Computed values

1. Zn₀.₇₆Sn₀.₁₈Ga₀.₀₆O₁.₂₁ glass: r2SCAN+rVV10 (remark: a learned potential made the glass; this method failed its lab check; its conductivities tend to be low) κ at 300 K in the Allen-Feldman model 0.782 W m⁻¹ K⁻¹, α(300 K) 0.290 mm²/s